{"formula": "gaseous Zr(MeCp)2Me", "case": "name: methylbis(methylcyclopentadienyl)zirconium", "xc": "ωB97X-D3(BJ)", "ZPE [eV]": 7.068}